First-principles data

According to DFT-HSE06, a Cl dopant on an O site neighboring a Cl dopant on an O site (Cl_O–Cl_O) in Cu₂O in Pn-3m (in its lowest form at each charge) (remark: the supercell may bias an open shell's anisotropy; it may have changed its form; not checked against measurements) has a change in formation energy at a hydrostatic volume change of +1.5% (charge +1, Fermi level at the valence band top) of -183 meV and a change in formation energy at +2% biaxial strain in the (001) plane in the most favourable orientation (charge +1, Fermi level at the valence band top) of 22 meV.

At the DFT-HSE06 level, a Cl dopant on an O site neighboring a Ga dopant on an Al site (Cl_O–Ga_Al) in sapphire (Al₂O₃) (in its lowest form at each charge) (remark: the supercell may bias an open shell's anisotropy; not checked against measurements) shows a change in formation energy at a hydrostatic volume change of +1.5% (charge +2, Fermi level at the valence band top) of -399 meV, a change in formation energy at +2% biaxial strain in the (001) plane (charge +2, Fermi level at the valence band top) of -522 meV, a change in formation energy at -1% strain under uniaxial stress along [100] in the most favourable orientation (charge +2, Fermi level at the valence band top) of 154 meV and a change in formation energy at +1% strain under uniaxial stress along [100] in the most favourable orientation (charge +2, Fermi level at the valence band top) of -110 meV.